Simulation summary

Formula & Symmetry & Case & Theory & Remark & Result \\
\hline
H interstitial in amorphous InGaZnO4 (cooling rate 270 K/ps) & - & q = 0, d(H–Zn) = 1.74 Å, d(H–In) = 2.06 Å, d_min(H···O) = 2.33 Å & DFT (r2SCAN) & a learned potential made the glass & Bader charge on H -0.22 e \\
O vacancy with one H inside, in amorphous GaZnO (cation ratio Ga:Zn = 5:1) & - & q = 0, d(H–Ga) = 1.68 Å, d(H–Zn) = 1.76 Å, d_min(H···O) = 2.43 Å & DFT (r2SCAN) & a learned potential made the glass & Bader charge on H -0.44 e \\
amorphous indium zinc oxide (In:Zn = 1:3 in atomic ratio) with interstitial hydrogen & - & q = 0, d(H–Zn) = 1.85, 1.98 Å, d(H–In) = 2.35 Å, nearest H···O = 2.22 Å & DFT (r2SCAN) & a learned potential made the glass & Bader charge on H -0.18 e \\
titanium diboride (TiB2) & #191 & diffusion of interstitial H, rate-limiting transition state for 3D diffusion, H adjacent to 2 B & DFT (r2SCAN) & - & Bader charge on H -0.89 e; Bader atomic volume of hydrogen 3.8 Å^3 \\
Ti2AlC & #194 & H interstitial defect, another low-lying interstitial site, H adjacent to 3 Ti, 3 Al and 1 C, closest Ti site of the pristine host 2.07 Å away & DFT (r2SCAN) & - & Bader charge on H -0.75 e; Bader atomic volume of hydrogen 6.3 Å^3 \\
interstitial H in amorphous In-Ga-Zn-O with an In:Ga:Zn atomic ratio of 5:1:6 & - & 0 charge state, H–Zn bond lengths 1.72 Å and 1.79 Å, shortest H···O distance 2.58 Å & DFT (r2SCAN) & a learned potential made the glass & Bader charge on H -0.29 e \\
Ti2AlN & #194 & H interstitial defect, another low-lying interstitial site, H adjacent to 3 Ti, 3 Al and 1 N, closest Ti site of the pristine host 2.03 Å away & DFT (r2SCAN) & - & Bader charge on H -0.80 e; Bader atomic volume of hydrogen 6.0 Å^3 \\
one H atom captured in an O vacancy in a-InGaZnO_x (In:Ga:Zn = 3:2:1) & - & q = 0, d(H–Zn) = 1.74 Å, d(H–Ga) = 1.76 Å, d_min(H···O) = 2.54 Å & DFT (r2SCAN) & a learned potential made the glass & Bader charge on H -0.49 e \\
zinc sulfide (ZnS) & #216 & hydrogen interstitial at an intrinsic-type stacking fault with (111) fault plane, defect charge of +1 & DFT (r2SCAN) & - & net atomic charge of H from Bader analysis, lowest-energy site in the fault -0.03 e; nearest-neighbour distance of H at the lowest-energy site in the fault 1.343 angstrom; hydrogen Bader net charge away from the fault (bulk-like site) -0.05 e; nearest-neighbor distance of H far from the fault 1.343 angstrom \\
scandium trialuminide (Al3Sc) & #221 & H interstitial defect, a further low-energy defect structure, 6 Al adjacent to the H atom, which lies 2.04 Å from the closest ideal Al site & DFT (r2SCAN) & - & Bader charge on H -1.35 e; Bader atomic volume of hydrogen 7.9 Å^3 \\
Ni2Al3 & #164 & H bound to the Al vacancy, lowest-energy Al site, H coordinated to 1 Ni & DFT (r2SCAN) & - & Bader charge on H -0.37 e; Bader atomic volume of hydrogen 6.8 Å^3 \\
an O vacancy holding one H in amorphous In-Ga oxide (In:Ga = 1:2) & - & charge 0, with H bonded to Ga at 1.58 Å, Ga at 2.13 Å, and 2.58 Å from the nearest O & DFT (r2SCAN) & a learned potential made the glass & Bader charge on H -0.40 e \\
niobium trialuminide (NbAl3) & #139 & H bound to the Al vacancy, lowest-energy Al site, H coordinated by 2 Nb and 2 Al & DFT (r2SCAN) & - & Bader charge on H -0.51 e; Bader atomic volume of hydrogen 6.6 Å^3 \\
interstitial H in amorphous Ga-Zn oxide (Ga:Zn = 1:1) & - & charge 0, with H bonded to Zn at 1.73 Å, Zn at 2.00 Å, and 2.56 Å from the nearest O & DFT (r2SCAN) & a learned potential made the glass & Bader charge on H -0.18 e \\
an O vacancy holding one H in amorphous In-Zn oxide (In:Zn = 1:2) & - & charge 0, with H bonded to Zn at 1.76 Å, In at 1.86 Å, In at 2.38 Å, and 2.43 Å from the nearest O & DFT (r2SCAN) & a learned potential made the glass & Bader charge on H -0.45 e \\
one H atom captured in an O vacancy in a-InGaZnO_x (In:Ga:Zn = 1:4:1) & - & 0 charge state, H–Ga bond lengths 1.59 Å and 1.92 Å, shortest H···O distance 2.46 Å & DFT (r2SCAN) & a learned potential made the glass & Bader charge on H -0.46 e \\
interstitial H in amorphous In-Ga-Zn-O with an In:Ga:Zn atomic ratio of 2:3:1 & - & 0 charge state, H–Zn bond lengths 1.85 Å and 1.86 Å, shortest H···O distance 2.57 Å & DFT (r2SCAN) & a learned potential made the glass & Bader charge on H -0.22 e \\
BN & F-43m & interstitial H at the intrinsic stacking fault on (111), charge +1 & DFT (r2SCAN) & - & net atomic charge of H from Bader analysis, lowest-energy site in the fault 0.24 e; nearest-neighbour distance of H at the lowest-energy site in the fault 0.983 angstrom; hydrogen Bader net charge away from the fault (bulk-like site) 0.25 e; nearest-neighbor distance of H far from the fault 1.001 angstrom \\
tungsten carbide (WC) & #187 & H bound to the W vacancy, hydrogen with 1 C in its first coordination shell & DFT (r2SCAN) & - & Bader charge on H 0.05 e; Bader atomic volume of hydrogen 3.3 Å^3 \\
interstitial H in amorphous In-Ga-Zn oxide (In:Ga:Zn = 2:1:1) & - & charge 0, with H bonded to Ga at 1.90 Å, and 2.36 Å from the nearest O & DFT (r2SCAN) & a learned potential made the glass & Bader charge on H -0.10 e \\
O vacancy with one H inside, in amorphous InGaO (cation ratio In:Ga = 1:1) & - & q = 0, d(H–Ga) = 1.58 Å, d(H–In) = 2.29 Å, d_min(H···O) = 2.75 Å & DFT (r2SCAN) & a learned potential made the glass & Bader charge on H -0.44 e \\
an O vacancy holding one H in amorphous In-Ga-Zn oxide (In:Ga:Zn = 1:1:2) & - & charge 0, with H bonded to Zn at 1.63 Å, Zn at 1.82 Å, and 2.77 Å from the nearest O & DFT (r2SCAN) & a learned potential made the glass & Bader charge on H -0.45 e \\
Nb2N & P-31m & H migration by the interstitial mechanism, at the highest saddle for diffusion in three dimensions, H next to 4 Nb and 3 N & DFT (r2SCAN) & - & Bader charge on H -0.57 e; Bader atomic volume of hydrogen 4.0 Å^3 \\
O vacancy occupied by a single H atom in a-In2O3 & - & 0 charge state, H–In bond lengths 1.85 Å and 1.93 Å, shortest H···O distance 2.47 Å & DFT (r2SCAN) & a learned potential made the glass & Bader charge on H -0.43 e \\